When NiCu (Pmmn) is calculated with HSE, the density of electronic states g(E) within roughly 0.4 eV on either side of the Fermi level is 0.309 states/eV per atom, the spin polarisation near the Fermi level is -24.87 % and the largest atomic spin magnetic moment is 0.931 μ_B. We ran r²SCAN on Sr5Se4Te (Immm) (under uniaxial strain of +3.6% in the [001] direction, other dimensions fixed) and found that its total (electronic + ionic) dielectric constant is 12. We ran PET-OMat-S (machine-learned potential) on KTlPbI4 (Cm) and found that its Voigt–Reuss–Hill shear modulus is 5.61 GPa, its E_Hill is 14.11 GPa, its ω_max(Γ) of the simulation cell is 101.1 cm^-1, its ΔE_mix vs. C2/m Tl2PbI4 and C2/m K2PbI4 is -0.431 meV atom⁻¹, its ν (Hill average) is 0.258 and its longitudinal wave velocity of the polycrystalline aggregate is 1.865 km/s. We ran PET-MAD-S 1.6 (machine-learned potential) on NaLiAgAs (F-43m) and found that its mean atomic volume is 18 Å³/atom.